Simulation summary

compound; system; method; remark; result
a-SiO2 after densification; reaction Si-O + NH3 → Si-NH2 + H-O of one molecule with one Si-O bond, typical-bond average, N = 3; r2SCAN on r2SCAN+rVV10 geometries; "barely checked against measurements; the glass is a bond-switching model; probably about 0.2 eV too low, to judge by coupled cluster on molecules; at some sites the attacked bond doesn't fully break; at some sites a higher saddle may lie on the way"; E(TS) − E(free molecule) − E(empty glass) 2.64 eV
SiBCN glass (H atomic fraction 8%, model stoichiometry Si28B24N54C8H10); reaction B-N + CH3OH → B-OCH3 + H-N of one molecule with one B-N bond, typical-bond average, N = 3; rev-vdW-DF2 on r2SCAN+rVV10 geometries; "barely checked against measurements; the glass is a bond-switching model; this glass's gap and easiest reactions may be those of defects; probably about 0.2 eV too low, to judge by coupled cluster on molecules; many such bonds gave no path; at some sites the attacked bond doesn't fully break; at some sites the H passes by way of another atom"; "E(TS) − E(free molecule) − E(empty glass) 1.40 eV; energy barrier relative to the most stable pre-reaction complex at the bond 2.09 eV"
BPSG (Si28B6P4O75 model, Si:B:P = 14:3:2); reaction B-O + H2S → B-SH + H-O of one molecule with one B-O bond, minimum encountered when sampling such bonds; r2SCAN on r2SCAN+rVV10 geometries; "barely checked against measurements; the glass is a bond-switching model; probably about 0.2 eV too low, to judge by coupled cluster on molecules; the attacked bond doesn't fully break; a higher saddle may lie on the way"; E(TS) − E(free molecule) − E(empty glass) 1.32 eV
GeSe2 in non-crystalline form; reaction Se-Se + H2S → Se-SH + H-Se of one molecule with one Se-Se bond, minimum encountered when sampling such bonds; r2SCAN on r2SCAN+rVV10 geometries; "barely checked against measurements; a learned potential made the glass; probably about 0.2 eV too low, to judge by coupled cluster on molecules; a higher saddle may lie on the way"; E(TS) − E(free molecule) − E(empty glass) 1.01 eV